Simulation summary

Task: estimate the DFT (PBEsol) result for a (001) thin film of vanadium tetraphosphide (about 8 Å thick, with As for the outermost P).
Answer: electron work function 5.01 eV

Q: What does r2SCAN meta-GGA give for the (100) surface of HfTiZnGa (space group I-4m2) (6.2 Å film)?
A: The electron work function is 3.95 eV.

Q: What does r2SCAN meta-GGA give for the tetragonal ordered Hf0.5Zr1.5Pd(110) surface (space group P4mm) (4.7 Å film)?
A: The electron work function is 3.93 eV.

Task: estimate the BEEF-vdW result for the (11-20) surface of Ta2CN (space group P-6m2) (4.5 Å film).
Answer: electron work function 4.43 eV